{"formula": "CoRu4Al5", "sg": "P4/mmm", "xc": "r²SCAN", "log moment slope with log volume": 6.62, "hydrostatic bulk modulus [GPa]": 207}
{"formula": "Ni3SiV2", "sg": "#166", "xc": "r²SCAN", "log moment slope with log volume": 2.00, "hydrostatic bulk modulus [GPa]": 198}
{"formula": "FeVZn2", "sg": "#139", "xc": "r²SCAN", "log moment slope with log volume": 1.95, "hydrostatic bulk modulus [GPa]": 114}
{"formula": "CoIrScSn", "sg": "#216", "xc": "r²SCAN", "log moment slope with log volume": 0.88, "hydrostatic bulk modulus [GPa]": 161}
{"formula": "Mg2NiPt9", "sg": "P4/mmm", "xc": "r²SCAN", "log moment slope with log volume": 2.12, "hydrostatic bulk modulus [GPa]": 218}
{"formula": "Ca2Mn12P7", "sg": "#174", "xc": "r²SCAN", "log moment slope with log volume": 1.02, "hydrostatic bulk modulus [GPa]": 81.5}
{"formula": "Ni5SbAs", "sg": "P4/mmm", "xc": "r²SCAN", "log moment slope with log volume": 10.7, "hydrostatic bulk modulus [GPa]": 178}
{"formula": "Fe2O9Sr3Zr", "sg": "#164", "xc": "r2SCAN+U", "log moment slope with log volume": 0.31, "hydrostatic bulk modulus [GPa]": 160}